Computed values

| formula | space group | case | functional | remark | result |
|---|---|---|---|---|---|
| Bi4Se4I3Cl | Cm | - | rVV10 | - | average volume per atom 34 Å³/atom |
| Sc2AlF9 | #164 | (0001) biaxial strain, ε = -1.6% | r2SCAN | - | calculated E_gap 7.2 eV |
| Gd3As2Bi | #164 | - | r2SCAN | - | magnetization M 3.5 μ_B/atom |
| LaHS2 | P21/m | -2% uniaxial strain along [100] | HISS | - | calculated E_gap 3.7 eV |
| Rh2CuGa | #225 | - | HSE06 | - | lowest zone-centre optic mode frequency (negative when imaginary) 185.1 cm^-1 |
| Be2Zn2TeS3 | #6 | - | SG4 | - | electron band mass 0.32 m0 |
| Fr2TlInBr6 | Fm-3m | - | PBEsol+D3(BJ)-ATM+SOC | - | B0 22 GPa |
| CsMg4PAs2 | P4/mmm | at 4.5 GPa | r²SCAN+D3(BJ) | doubtful | ⟨ε∞⟩ 6.722; static refractive index n(0) averaged over directions 2.593 |
| ordered InAs0.25P0.75 | #221 | uniaxial strain ε = -1% along [110] | PBEsol | - | DOS near EF (about ±0.2 eV) 0.567 states/eV per atom; E(ε) − E(0) 0.471 meV per atom; uniaxial stress σ (positive in tension) -0.775 GPa |
| ordered Ba0.5Sr0.5Zn2 | #191 | same cell size and shape as BaSrAu4 | WC | - | DOS near EF (about ±0.2 eV) 0.894 states/eV per atom |
| Ca4Zn2SbAsBi2 | #8 | - | r²SCAN+D3(BJ)-ATM | - | harmonic average of the effective mass of holes over crystal directions 0.184 m0 |
| MgTaRh2 | #123 | - | PBEsol | - | Debye temperature from elastic constants 301.7 K |